{"compound": "Au2Sc3F15", "space_group": "P-1", "method": "r2SCAN+rVV10", "elastic shear modulus [GPa]": 17, "Young's modulus [GPa]": 43}
{"compound": "cubic Cu₃TaTe₄", "space_group": "P4̄3m, No. 215", "method": "HSEsol", "volume [Å³/atom]": 26}
{"compound": "tetragonal MgCd₄TeSe₄", "space_group": "I4̄, No. 82", "method": "r²SCAN", "formation energy [eV atom⁻¹]": -0.9}
{"compound": "TcRhGeAs", "space_group": "P21/m", "method": "r²SCAN", "formation energy [eV atom⁻¹]": -0.4}
{"compound": "Li6CoOF6", "space_group": "I4/mmm", "method": "r2SCAN+U", "net magnetic moment μ [μB/atom]": 0.0}
{"compound": "orthorhombic Re₂FeB", "space_group": "Cmcm, No. 63", "method": "r²SCAN", "volume [Å³/atom]": 12}
{"compound": "orthorhombic V₃O₂F₄", "space_group": "Pbcn, No. 60", "method": "r2SCAN+rVV10", "formation energy [eV atom⁻¹]": -3.0}
{"compound": "hexagonal Na₃LaO₂(O₂)", "space_group": "P6₃/mmc, No. 194", "method": "r²SCAN", "net magnetic moment μ [μB/atom]": 0.0}
{"compound": "rhombohedral Y₂Po₂Te", "space_group": "R3̄m, No. 166", "method": "HSE06+D3", "net magnetic moment μ [μB/atom]": 0.0}
{"compound": "tetragonal Sm₂AcV₃O₁₂", "space_group": "I4₁/amd, No. 141", "method": "r²SCAN", "volume [Å³/atom]": 15}
{"compound": "monoclinic KFeCl₄", "space_group": "C2, No. 5", "method": "r2SCAN+U+rVV10", "site magnetic moment (max.) [μ_B]": 3.89, "saturation magnetic polarisation J_s [T]": 0.00, "lowest energy among non-FM spin configurations, referenced to FM [meV per magnetic atom]": -5}
{"compound": "CrO3", "space_group": "Ama2", "method": "r2SCAN+U", "computed band gap E_g [eV]": 2.4, "experiment": "band gap = 2.0 eV"}
{"compound": "tetragonal CsZnAs", "space_group": "P4/nmm, No. 129", "method": "r2SCAN+rVV10", "net magnetic moment μ [μB/atom]": 0.0}
{"compound": "HfCo5", "space_group": "F-43m", "system": "double counting: fixed, kelvin: 600", "method": "PBEsol+DMFT at 600 K with a fixed double counting, paramagnetic", "band gap of the paramagnetic state from DMFT [eV]": 0.0, "largest long-time local moment (z component, paramagnetic DMFT) [μ_B]": 1.4, "largest DMFT instantaneous local moment m_inst along the spin quantisation axis [μ_B]": 1.80}
{"compound": "trigonal CdAl₃P₃Se", "space_group": "P3m1, No. 156", "method": "HSE", "computed min. direct gap [eV]": 2.97}
{"compound": "monoclinic AgFeF₅", "space_group": "C2/c, No. 15", "method": "r2SCAN+rVV10", "volume [Å³/atom]": 14}